Simulation summary

Calculations on SO2 (sulfurous anhydride) (space group Pmc21, orthorhombic) with rVV10 yield a lowest optical phonon frequency at Γ (imaginary shown as negative) of -160.3 cm^-1.

With r2SCAN meta-GGA, we obtain for NOP (space group I212121, orthorhombic) (+1% biaxial strain parallel to (010)) a distance from O to its farthest first-shell neighbor of 1.595 Å and an out-of-plane strain ε⊥ for the (010) orientation of -0.024 %.

With DFT (PBEsol), we obtain for B2BeC2 (space group Pnnm, orthorhombic) (remark: without LO-TO splitting) a highest-frequency Γ mode without LO–TO splitting of 1235 cm^-1.

With r2SCAN meta-GGA, we obtain for Ca3F2N2Sr (space group R-3m, rhombohedral) a highest Γ-point phonon frequency of the simulation cell of 518.1 cm^-1 and an energy of mixing ΔE_mix (reference states: Sr2NF and Ca2NF, both in space group Fd-3m) of 23.42 meV per atom.